Computed values

Crystal, Symmetry, Case, Theory, Result
orthorhombic HgZn2S3, "Cmc2_1, no. 36", -, HSE06, a-axis length 3.929 Å; lattice constant b 20.70 Å; lattice constant c 6.433 Å; crystallographic density Dx 5.429 g/cc; average distance from each atom to its closest neighbor 2.381 Å; closest atom–atom distance 2.335 Å
HfSeTe, F-43m, "(100) surface, 9.7 Å film", PBEsol, work function Φ 4.90 eV